Task: estimate the RPBE//rev-vdW-DF2 result for CHCHCCHCHC* → CHCCHCHC* + CH* on Ni(111) (remark: the barrier may be too low, as DFT didn't follow the whole path).
Answer: activation barrier from the adsorbed reactant 0.72 eV

Q: What does r2SCAN meta-GGA give for interstitial N2 in an amorphous In–Ga–Zn oxide with atomic ratio In:Ga:Zn = 2:2:1 (charge 0, as an N2 molecule, with N bonded to no metal, and N bonded to no metal) (remark: a learned potential made the glass)?
A: The N-N bond length is 1.095 Å, the highest harmonic wavenumber of the defect's atoms, with the host held is 2367 cm-1 and the mean Bader charge of that N is -0.06 e.

Q: What does PBEsol (partly with r2SCAN force constants) + T-matrix and Boltzmann transport give for a substitutional P impurity at the In site in ZnInGaO4 [No. 160] (ordered model, charge +2, no free-carrier scattering, 1e20 defects/cm³, averaged over directions) (remark: the same calculation in r2SCAN missed its lab check on dopants that give free carriers; the defect's scattering is probably a little low; the real, disordered material conducts heat much less well)?
A: The lattice thermal conductivity at 200 K is 30.1 W/(m K), the lattice thermal conductivity at 400 K is 13.8 W/(m K) and the lattice thermal conductivity at 600 K is 9.01 W/(m K).

Q: What does ωB97M-V without VV10//ωB97X-D3(BJ) give for gaseous PH(NH2) (name: amidohydridophosphorus) (remark: a structure keeps a stray imaginary mode)?
A: The dipole moment is 2.00 D.

Task: estimate the HSE06-D3(BJ)//r2SCAN+rVV10 result for the reaction RuO2(μ-O)2* + H2 → RuHO(OH)(μ-O)2* on amorphous Si3N4 with 4.3 NH2 and 4.3 NH per nm², carrying the product of RuO4 → RuO4* (with new covalent bonds) (1.16 nm² cell) (remark: not checked against measurements; its edge-sharing tetrahedra may be unusually reactive; one patch of a glass that a learned potential made; the precursor's own reaction is doubtful; the slab has a lower form).
Answer: reaction energy (from the separated reactants to the adsorbed products, with the surface annealed) -0.19 eV

Q: What does rev-vdW-DF2 give for Mo/N-terminated β-Mo2N(001) with an adsorbed layer of CN (1.08 nm² cell) (remark: not checked against measurements; the surface itself rearranges)?
A: The mean formation energy per adsorbate (10.2 per nm², against CH4(g), NH3(g) and H2(g)) is 2.36 eV, the mean formation energy per adsorbate (11.1 per nm², against CH4(g), NH3(g) and H2(g)) is 2.52 eV and the mean formation energy per adsorbate (13.0 per nm², against CH4(g), NH3(g) and H2(g)) is 2.78 eV.

Task: estimate the PBEsol ΔSCF on r2SCAN+rVV10 geometries result for a surface Si atom (bonded to 4 Ni and Si, and to I of the adsorbate; level with the adsorbate-free surface's top heavy atom; one of 2 alike) beside intact adsorbed SiH2I2 on bare NiSi (010) substrate (Pnma axes, b < a, c) (coverage 0.89 per nm²) (remark: its lab check passed, but had no case like this; the thin slab distorts; the surface is metastable, as it has a lower form; partly dissociated, with a bond stretched by over 18%; at best metastable, as a reacted form is lower).
Answer: core-level Si 2p3/2 binding energy (from the Fermi level, calibrated to one measured line) 99.83 eV and core-level Si 2p3/2 binding-energy shift (relative to the substrate's own line) 0.07 eV

Task: estimate the rev-vdW-DF2 result for Si(CH3)2(OH)* → Si(CH3)(OH)* + CH3* on W(110).
Answer: Si-C distance in the transition state (breaking bond) 2.32 Å, magnitude of the transition state's imaginary frequency (rigid slab) 264 cm-1, net Bader charge on the adsorbate in the transition state -0.44 e and zero-point correction to the forward barrier -0.04 eV

Q: What does r2SCAN+rVV10 give for the etch step (*Ge)2(*GeH)GeH + HF(g) → (*Ge)(*GeH)GeHF + *GeH (HF breaking the Ge-Ge back bond) on dimerized Ge(100)-(2×1) with one terminal Ge-H bond per dimer atom (1.28 nm² cell)?
A: The zero-point correction to the activation barrier (from the adsorbed state) is -0.09 eV, the zero-point correction to the transition-state energy (relative to the separated reactants) is -0.05 eV, the zero-point correction to the adsorption energy before reaction is 0.04 eV and the zero-point correction to the reaction energy (from the separated reactants to the product) is 0.00 eV.

Task: estimate the HSE06 hybrid DFT result for a vacancy of As next to a vacancy of Ga in zinc-blende GaAs [F-43m] (charge +1, spin 1/2, about Cs symmetry, nucleus: As with 4 Ga at 2.45 to 2.47 Å, 4.06 Å from the atom with the most spin) (remark: sensitive to the k-mesh; the isotropic part lacks core polarization; in a test radical the isotropic part was over 25% off the all-electron value).
Answer: isotropic ⁷⁵As hyperfine coupling a 15.2 MHz and axial ⁷⁵As hyperfine coupling b (A∥ = a + 2b) 16.8 MHz

Task: estimate the r2SCAN+rVV10 result for an Y_Al + O_N complex at the (10-10)-plane 180° domain wall in wurtzite AlN (the zigzag inversion boundary IDB*, charge +1, defect at (0.333, 0.667, 0) and (0.333, 0.667, -0.5) of the non-polar parent's cell, one defect per 93 Å² of wall, wall moving held flat) (remark: not checked against measurements; uncorrected for its images' field, which can attract the wall).
Answer: barrier for the wall to step through the defect (easier direction) 3.601 eV, barrier for the wall to step through the defect (harder direction) 3.792 eV, highest overall climb for the wall to pass the defect (easier direction) 3.792 eV and highest overall climb for the wall to pass the defect (harder direction) 3.801 eV

Task: estimate the r2SCAN+rVV10 result for a neutral Ga atom on Ge's site in Ge(001)-(2×1):Cl (1.28 nm² cell).
Answer: mean length of the Ga atom's bonds to the host (in the top atomic layer) 2.50 Å, mean length of the Ga atom's bonds to the host (in the second atomic layer) 2.45 Å, mean length of the Ga atom's bonds to the host (in the third atomic layer (between the dimer rows)) 2.45 Å, mean length of the Ga atom's bonds to the host (in the third atomic layer (under a dimer row)) 2.43 Å, mean length of the Ga atom's bonds to the host (in the fourth atomic layer (between the dimer rows)) 2.45 Å and mean length of the Ga atom's bonds to the host (in the fourth atomic layer (under a dimer row)) 2.42 Å